When a single Al atom adsorbed on the Au(111) surface at a biaxial tensile strain of 1.5% is calculated with transition-state theory on PBEsol with r2SCAN+rVV10's prefactor (remark: not checked against measurements; the adatom is metastable, as it's lower once it enters or rearranges the surface; the prefactor is assumed, and may be tenfold off), the rate per path of exchange with a surface atom (25 °C) is 1.8e+08 s⁻¹, the rate per path of exchange with a surface atom (100 °C) is 1.4e+09 s⁻¹, the rate per path of exchange with a surface atom (250 °C) is 1.5e+10 s⁻¹ and the rate per path of exchange with a surface atom (400 °C) is 5.3e+10 s⁻¹.